First-principles data

| Formula | System | Functional | Remark | Initial-state ΔBE(Zn 1s) vs. the Zn mean in the defect-free film [eV] | Initial-state ΔBE(Zn 1s) vs. the same atom without the defect [eV] |
|---|---|---|---|---|---|
| amorphous-phase InGaZnO4 | Zn atom (bonded to 4 O; 3.41 Å from the defect) at interstitial H (charge -1; as H on metal; nearest metals In at 1.8 Å, Zn at 2.0 Å, Ga at 2.9 Å, Ga at 3.0 Å and Ga at 3.2 Å) | DFT (r2SCAN) | not checked against measurements; a learned potential made the glass; usually not the lowest form at this charge; includes a lasting rearrangement of the glass; without the cell's charged background, about 0.2 eV higher per unit of positive charge; with the core hole its sign may differ | -0.19 | -0.07 |